* CoRuNi2Si2 in Pmn21: HSE06 theoretical E_gap 0.00 eV